Calculated properties

Formula & Symmetry & Method & Heat of formation [eV atom⁻¹] \\
\hline
rhombohedral In₂Fe₃ & R3̄m, no. 166 & DFT (PBEsol) & 0.11 \\